WB6 [P63/mmc] by PBE => E_f -0.06 eV per atom
Hf2Pa2ThP5 [P63/mmc, hexagonal] by r2SCAN => computed band gap 0.00 eV